Computed values

Crystal, System, Functional, Minimum adsorbate–surface Al–Ni distance [Å], Shortest Al(adsorbate)–Al(surface) bond length [Å], Minimum adsorbate–surface O–Al distance [Å], Internal Al-C bond length of the adsorbate [Å], Intra-adsorbate C–C bond length [Å], Internal Al-O bond length of the adsorbate [Å]
Al(dmap)(CH3) adsorbed on Al/Ni-terminated NiAl(110) precovered with 3.2 Al(CH3) per nm², "0.94 nm² cell, dmap: 1-dimethylamino-2-propoxide", rev-vdW-DF2, 2.40, 2.88, 1.95, 1.99, 1.52, 1.87